First-principles data

1. SiH4* → SiH3* + H* on Ni/Si-terminated NiSi(111) with 2.6 preadsorbed PF3 per nm², 1.16 nm² cell: rev-vdW-DF2 length of the breaking Si-H bond in the transition state 1.65 Å, abs(ν_imag) at the TS, rigid slab 247 1/cm, net charge on the adsorbate at the saddle point (Bader partitioning) -0.12 e, zero-point energy correction to the forward activation energy -0.06 eV
2. formation of cyclo[C(CF3)CHC(CF3)OSiO]* and H* from cyclo[C(CF3)CHC(CF3)OSiHO]* on the Ir(111) facet: rev-vdW-DF2 (remark: the saddle is mainly another motion than the bond's breaking) length of the breaking Si-H bond in the transition state 1.53 Å, abs(ν_imag) at the TS, rigid slab 94 1/cm, net charge on the adsorbate at the saddle point (Bader partitioning) 0.24 e, zero-point energy correction to the forward activation energy -0.05 eV
3. the reaction SiH4* → SiH3* + H* on Si/Ti-terminated Ti5Si3(0001): rev-vdW-DF2 (remark: the program warned about an electronic state; it probably has a faster way to split) length of the breaking Si-H bond in the transition state 2.81 Å, abs(ν_imag) at the TS, rigid slab 280 1/cm, net charge on the adsorbate at the saddle point (Bader partitioning) -1.29 e, zero-point energy correction to the forward activation energy -0.05 eV
4. SiH3Cl* → SiH2Cl* + H* elementary reaction on Si-terminated IrSi ((011) facet, axes b < a < c) with an Si precoverage of 7.6 per nm², 1.57 nm² cell: rev-vdW-DF2 length of the breaking Si-H bond in the transition state 1.64 Å, abs(ν_imag) at the TS, rigid slab 168 1/cm, net charge on the adsorbate at the saddle point (Bader partitioning) -0.21 e, zero-point energy correction to the forward activation energy -0.06 eV
5. the reaction SiHOCH(CH3)2* → SiOCH(CH3)2* + H* on Si/Ti-terminated C54-TiSi2(131) (axes a < b < c): rev-vdW-DF2 length of the breaking Si-H bond in the transition state 2.83 Å, abs(ν_imag) at the TS, rigid slab 141 1/cm, net charge on the adsorbate at the saddle point (Bader partitioning) -0.68 e, zero-point energy correction to the forward activation energy -0.08 eV
6. SiH3Cl* → SiH2Cl* + H* on Mo3Si(110), Si-terminated, 3.7 PF3 nm⁻² precoverage, 1.35 nm² cell: rev-vdW-DF2 (remark: the layer rearranges into a higher form than its reference, and a lower one may exist) length of the breaking Si-H bond in the transition state 2.39 Å, abs(ν_imag) at the TS, rigid slab 473 1/cm, net charge on the adsorbate at the saddle point (Bader partitioning) -0.49 e, zero-point energy correction to the forward activation energy -0.07 eV
7. the reaction Si2H6* → SiH3SiH2* + H* on Si-terminated CoSi2(111) precovered with 2.7 Me-amd per nm², 1.49 nm² cell, Me-amd: N,N'-dimethylacetamidinate: rev-vdW-DF2 (remark: the layer has a lower arrangement that the search missed) length of the breaking Si-H bond in the transition state 1.70 Å, abs(ν_imag) at the TS, rigid slab 184 1/cm, net charge on the adsorbate at the saddle point (Bader partitioning) -0.46 e, zero-point energy correction to the forward activation energy -0.10 eV
8. the reaction SiH2I2* → SiHI2* + H* on Si-terminated tetragonal WSi2(112) precovered with 12.9 O per nm², 1.24 nm² cell: rev-vdW-DF2 (remark: the surface itself rearranges; may include a further rebuilding of the surface) length of the breaking Si-H bond in the transition state 2.14 Å, abs(ν_imag) at the TS, rigid slab 1032 1/cm, net charge on the adsorbate at the saddle point (Bader partitioning) -0.33 e, zero-point energy correction to the forward activation energy -0.07 eV
9. Si3H8* dissociation to SiH3SiHSiH3* + H* on the (100) face of Ni-terminated δ-Ni2Si, axes chosen so that b < a < c, carrying 5.7 Cl per nm², 1.05 nm² cell: rev-vdW-DF2 length of the breaking Si-H bond in the transition state 2.02 Å, abs(ν_imag) at the TS, rigid slab 298 1/cm, net charge on the adsorbate at the saddle point (Bader partitioning) 0.22 e, zero-point energy correction to the forward activation energy -0.08 eV
10. the reaction Si3H8* + Cl* → SiH3SiH2SiH2* + HCl* on Co/Si-terminated CoSi(100) precovered with 8.5 Cl per nm², 1.17 nm² cell: rev-vdW-DF2 (remark: the barrier may be too high, as the path starts above the reactants' lowest state; the surface itself rearranges; the layer rearranges into a higher form than its reference, and a lower one may exist) length of the breaking Si-H bond in the transition state 2.11 Å, r(H···Cl) of the newly forming bond in the transition structure 1.52 Å, abs(ν_imag) at the TS, rigid slab 832 1/cm, net charge on the adsorbate at the saddle point (Bader partitioning) -0.05 e, zero-point energy correction to the forward activation energy -0.07 eV
11. reaction Si3H8* + Cl* → SiH3SiH2SiH2* + HCl* on Si-terminated MnP-type RhSi(011) (axes b < a < c) precovered with 7.6 Cl per nm², 1.58 nm² cell: rev-vdW-DF2 (remark: the layer rearranges into a higher form than its reference, and a lower one may exist) length of the breaking Si-H bond in the transition state 1.76 Å, r(H···Cl) of the newly forming bond in the transition structure 1.66 Å, abs(ν_imag) at the TS, rigid slab 700 1/cm, net charge on the adsorbate at the saddle point (Bader partitioning) -0.02 e, zero-point energy correction to the forward activation energy -0.07 eV
12. the reaction SiH3N(CH3)2* → SiH2N(CH3)2* + H* on Si-terminated tetragonal MoSi2(112) precovered with 1.8 C6H6 per nm², 1.65 nm² cell: rev-vdW-DF2 (remark: the barrier may be too high, as the path starts above the reactants' lowest state) length of the breaking Si-H bond in the transition state 1.77 Å, abs(ν_imag) at the TS, rigid slab 96 1/cm, net charge on the adsorbate at the saddle point (Bader partitioning) -0.27 e, zero-point energy correction to the forward activation energy -0.10 eV